Calculated properties

- α-Al2O3 [R-3c], Zn replacing Al complexed with Zn replacing Al, in its lowest form at each charge: HSEsol (remark: the supercell may bias an open shell's anisotropy; not checked against measurements) linear strain dependence of the formation energy under in-plane biaxial tension on (001), defect charge -1, Fermi level pinned at the valence band edge -345 meV/%, strain derivative of the defect formation energy for uniaxial stress along [100] (tensile strain positive), charge state -1, EF at the VBM, minimum over defect orientations -149 meV/%, maximum strain derivative of the defect formation energy over orientations, uniaxial tension along [100], charge state -1, Fermi level at the VBM -105 meV/%
- ordered Hf0.5Zr0.5O2 [Pc], F replacing O complexed with Ta replacing Hf, an ordered alloy, in its lowest form at each charge: r2SCAN (remark: the pair may not be bound; the supercell may bias an open shell's anisotropy; not checked against measurements) linear strain dependence of the formation energy under in-plane biaxial tension on (001), defect charge +1, Fermi level pinned at the valence band edge 23 meV/%, dE^f/dε under [100] uniaxial tension, charge state +1, EF = EV -5 meV/%
- monoclinic ZrO2, Sr replacing Zr complexed with Ti replacing Zr, in its lowest form at each charge: HSE06 (remark: the pair may not be bound; the supercell may bias an open shell's anisotropy; not checked against measurements) linear strain dependence of the formation energy under in-plane biaxial tension on (001), defect charge -3, Fermi level pinned at the valence band edge -305 meV/%, dE^f/dε under [100] uniaxial tension, charge state -3, EF = EV -180 meV/%
- monoclinic HfO2 [P21/c], Nb on Hf's site next to interstitial H, in its lowest form at each charge: r2SCAN (remark: the supercell may bias an open shell's anisotropy; not checked against measurements) linear strain dependence of the formation energy under in-plane biaxial tension on (001), defect charge +1, Fermi level pinned at the valence band edge -10 meV/%, dE^f/dε under [100] uniaxial tension, charge state +1, EF = EV 22 meV/%
- bixbyite In2O3 [Ia-3], Ga on In's site next to interstitial O, in its lowest form at each charge: r2SCAN (remark: the supercell may bias an open shell's anisotropy; not checked against measurements) minimum dE_f/dε over defect orientations for biaxial tensile strain in the (001) plane, q = +1, EF at the VBM -31 meV/%, maximum dE_f/dε over defect orientations for biaxial tensile strain in the (001) plane, q = +1, EF at the VBM 26 meV/%, strain derivative of the defect formation energy for uniaxial stress along [110] (tensile strain positive), charge state +1, EF at the VBM, minimum over defect orientations -57 meV/%, maximum strain derivative of the defect formation energy over orientations, uniaxial tension along [110], charge state +1, Fermi level at the VBM 36 meV/%
- zircon-type HfSiO4, Al replacing Si complexed with Ti replacing Hf, in its lowest form at each charge: DD-r2SCAN (remark: the supercell may bias an open shell's anisotropy; not checked against measurements) linear strain dependence of the formation energy under in-plane biaxial tension on (001), defect charge +1, Fermi level pinned at the valence band edge 103 meV/%, strain derivative of the defect formation energy for uniaxial stress along [100] (tensile strain positive), charge state +1, EF at the VBM, minimum over defect orientations 38 meV/%, maximum strain derivative of the defect formation energy over orientations, uniaxial tension along [100], charge state +1, Fermi level at the VBM 60 meV/%
- β-Ga2O3 [C2/m], Li replacing Ga complexed with Si replacing Ga, in its lowest form at each charge: DD-r2SCAN (remark: the supercell may bias an open shell's anisotropy; not checked against measurements) formation energy sensitivity to equibiaxial tensile strain in the (001) plane for the defect with charge 0, ∂E_form/∂ε 6 meV/%, ∂E_form/∂ε for [100] uniaxial loading with free lateral relaxation, tensile strain positive, charge 0 -23 meV/%
- cubic CaF2, Y replacing Ca complexed with a vacancy on the Ca sublattice, in its lowest form at each charge: r2SCAN (remark: the supercell may bias an open shell's anisotropy; not checked against measurements) biaxial strain coefficient of the defect formation energy ((001) plane, tensile positive), lowest value over all orientations, charge state 0 -98 meV/%, (dE_f/dε_∥)_max over orientations, (001) biaxial strain, tension positive, q = 0 -10 meV/%, rate of change of the formation energy with uniaxial-stress tensile strain along [110], q = 0, lowest value over orientations -28 meV/%, highest slope of formation energy vs. tensile strain among defect orientations, uniaxial stress along [110], charge 0 -2 meV/%
- MgO [Fm-3m], N replacing O complexed with Sc replacing Mg, in its lowest form at each charge: HSE06 (remark: the supercell may bias an open shell's anisotropy; not checked against measurements) minimum dE_f/dε over defect orientations for biaxial tensile strain in the (001) plane, q = +1, EF at the VBM -110 meV/%, maximum dE_f/dε over defect orientations for biaxial tensile strain in the (001) plane, q = +1, EF at the VBM -96 meV/%, strain derivative of the defect formation energy for uniaxial stress along [110] (tensile strain positive), charge state +1, EF at the VBM, minimum over defect orientations -79 meV/%, maximum strain derivative of the defect formation energy over orientations, uniaxial tension along [110], charge state +1, Fermi level at the VBM -12 meV/%
- beta-Si3N4 [P63/m], C replacing Si complexed with Hf replacing Si, in its lowest form at each charge: DD-r2SCAN (remark: the supercell may bias an open shell's anisotropy; not checked against measurements) linear strain dependence of the formation energy under in-plane biaxial tension on (001), defect charge +1, Fermi level pinned at the valence band edge -267 meV/%, strain derivative of the defect formation energy for uniaxial stress along [100] (tensile strain positive), charge state +1, EF at the VBM, minimum over defect orientations -220 meV/%, maximum strain derivative of the defect formation energy over orientations, uniaxial tension along [100], charge state +1, Fermi level at the VBM 90 meV/%
- alpha-quartz SiO2 [P3221], N on O's site next to interstitial Na, in its lowest form at each charge: HSE06 (remark: the supercell may bias an open shell's anisotropy; not checked against measurements) linear strain dependence of the formation energy under in-plane biaxial tension on (001), defect charge +1, Fermi level pinned at the valence band edge -83 meV/%, strain derivative of the defect formation energy for uniaxial stress along [100] (tensile strain positive), charge state +1, EF at the VBM, minimum over defect orientations -69 meV/%, maximum strain derivative of the defect formation energy over orientations, uniaxial tension along [100], charge state +1, Fermi level at the VBM -8 meV/%
- hexagonal La2O3 [P-3m1], Hf replacing La complexed with Zr replacing La, in its lowest form at each charge: DD-r2SCAN (remark: the supercell may bias an open shell's anisotropy; not checked against measurements) linear strain dependence of the formation energy under in-plane biaxial tension on (001), defect charge -1, Fermi level pinned at the valence band edge 181 meV/%, strain derivative of the defect formation energy for uniaxial stress along [100] (tensile strain positive), charge state -1, EF at the VBM, minimum over defect orientations -63 meV/%, maximum strain derivative of the defect formation energy over orientations, uniaxial tension along [100], charge state -1, Fermi level at the VBM 84 meV/%
- bixbyite Y2O3, Zr replacing Y complexed with Zr replacing Y, in its lowest form at each charge: HSE06 (remark: the supercell may bias an open shell's anisotropy; not checked against measurements) minimum dE_f/dε over defect orientations for biaxial tensile strain in the (001) plane, q = -1, EF at the VBM 42 meV/%, maximum dE_f/dε over defect orientations for biaxial tensile strain in the (001) plane, q = -1, EF at the VBM 62 meV/%, strain derivative of the defect formation energy for uniaxial stress along [110] (tensile strain positive), charge state -1, EF at the VBM, minimum over defect orientations -17 meV/%, maximum strain derivative of the defect formation energy over orientations, uniaxial tension along [110], charge state -1, Fermi level at the VBM 52 meV/%